First-principles data

At the SCAN level, the α-PbO2-type germanium oxide(0 0 1) surface (9.6-Å-thick slab) shows a conduction band minimum below the vacuum level of 5.1 eV.